{"formula": "free-standing (011) slab of polar orthorhombic (Pca21) ZrO2 with 8 cation layers", "case": "polar axis along c, 1 × (O → 2 Cl) per face per 38 Å² cell, face polarity as cut", "xc": "r²SCAN+rVV10", "remark": "not checked against measurements; the film left that phase as it relaxed, and what it became depends on the search", "mean bond length of Cl bound to 1 cation (at the polarization's negative face) [Å]": 2.38, "mean Bader charge of Cl bound to 1 cation (at the polarization's negative face) [e]": -0.64, "average bond length of 2-fold coordinated Cl at the negative polar surface [Å]": 2.72, "average Bader charge of Cl bonded to 2 cations at the negative polar face [e]": -0.71, "average bond length of 3-fold coordinated O at the negative polar surface [Å]": 2.09, "average Bader charge of O bonded to 3 cations at the negative polar face [e]": -1.29}